## LaCuO3 in R-3c, -2.4% uniaxial strain along [0001]
PET-OMat-S (machine-learned potential) results
E_strained − E_unstrained: 4.180 meV per atom
uniaxial stress σ (positive in tension): -4.773 GPa